{"formula": "non-crystalline In–Ga–Zn oxide with [In]:[Ga]:[Zn] = 5:1:6", "case": "O atom (bonded to 2 In and 2 Zn at 2.08 to 2.14 Å), sample 5, generated by quenching, no defect introduced", "xc": "r²SCAN with semicore states", "remark": "such values missed their lab check; a learned potential made the glass", "quadrupole coupling C_Q of ¹⁷O [MHz]": 3.92}
{"formula": "amorphous indium gallium oxide with an atomic In:Ga ratio of 2:1", "case": "O atom (of a hydroxyl; neighbours In at 2.22 Å (which has 5 O), Ga at 2.22 Å (6 O), In at 2.43 Å (6 O); H at 0.971 Å; 0.97 Å from the defect) at interstitial H (charge +1; as a hydroxyl; nearest metals In at 2.6 Å, Ga at 2.6 Å, In at 2.7 Å, In at 2.8 Å and In at 3.5 Å)", "xc": "DFT (r2SCAN)", "remark": "such values missed their lab check; a learned potential made the glass", "quadrupole coupling C_Q of ¹⁷O [MHz]": -6.28, "field-gradient asymmetry η": 0.51}
{"formula": "amorphous gallium zinc oxide with an atomic Ga:Zn ratio of 1:5", "case": "O atom (bonded to 4 Zn; 3.06 Å from the defect) at an O vacancy holding two H (charge +2; as one H on metal and a hydroxyl; the missing O was bonded to 4 Zn; nearest metals Zn at 1.9 Å, Zn at 1.9 Å, Zn at 2.3 Å, Zn at 2.9 Å and Zn at 3.1 Å)", "xc": "HSE06 on r²SCAN geometries", "remark": "such values missed their lab check; a learned potential made the glass", "quadrupole coupling C_Q of ¹⁷O [MHz]": -2.70}
{"formula": "amorphous In-Ga oxide (In:Ga = 1:5)", "case": "O atom (bonded to 3 Ga at 1.80 to 2.01 Å), defect-free, quenched sample 7", "xc": "r²SCAN with semicore states", "remark": "such values missed their lab check; a learned potential made the glass", "quadrupole coupling C_Q of ¹⁷O [MHz]": 5.75}
{"formula": "non-crystalline In–Ga–Zn oxide with [In]:[Ga]:[Zn] = 3:2:1", "case": "O atom (bonded to 3 In and 1 Ga; 3.81 Å from the defect) at an O vacancy holding two H (charge 0; as two H on metals; the missing O was bonded to 2 In and 1 Ga; nearest metals Ga at 2.0 Å, In at 2.0 Å, In at 2.2 Å, Ga at 3.2 Å and Ga at 3.4 Å)", "xc": "LAK on r²SCAN geometries", "remark": "such values missed their lab check; a learned potential made the glass", "quadrupole coupling C_Q of ¹⁷O [MHz]": -1.97}
{"formula": "amorphous indium zinc oxide with an atomic In:Zn ratio of 5:1", "case": "O atom (bonded to 3 In and 1 Zn; 2.58 Å from the defect) at an O vacancy holding one H (charge +1; as H on metal; the missing O was bonded to 3 In and 1 Zn; nearest metals In at 1.8 Å, In at 2.0 Å, Zn at 2.2 Å, In at 2.4 Å and In at 3.4 Å)", "xc": "LAK on r²SCAN geometries", "remark": "such values missed their lab check; a learned potential made the glass; includes a lasting rearrangement of the glass", "quadrupole coupling C_Q of ¹⁷O [MHz]": 2.85}
{"formula": "amorphous gallium zinc oxide with an atomic Ga:Zn ratio of 2:1", "case": "O atom (bonded to 3 Ga; 2.78 Å from the defect) at an O vacancy with one H 2.8 Å away (charge -1; as H on metal; the missing O was bonded to 2 Ga and 1 Zn; the metals nearest to the vacant site are Ga at 1.5 Å, Ga at 1.5 Å, Zn at 2.6 Å, Ga at 3.5 Å and Zn at 3.5 Å)", "xc": "LAK on r²SCAN geometries", "remark": "such values missed their lab check; a learned potential made the glass; metals trap two of the electrons; the sign means little, as η is near 1", "quadrupole coupling C_Q of ¹⁷O [MHz]": -4.74}
{"formula": "non-crystalline In–Ga–Zn oxide with [In]:[Ga]:[Zn] = 5:1:3", "case": "O atom (bonded to 1 Ga and 2 Zn; 2.27 Å from the defect) at an O vacancy (charge +2; the missing O was bonded to 1 In and 3 Zn; nearest metals Zn at 2.2 Å, In at 2.2 Å, Zn at 2.3 Å, Zn at 2.3 Å and In at 2.8 Å)", "xc": "DFT (r2SCAN)", "remark": "such values missed their lab check; a learned potential made the glass", "quadrupole coupling C_Q of ¹⁷O [MHz]": 5.46, "field-gradient asymmetry η": 0.14}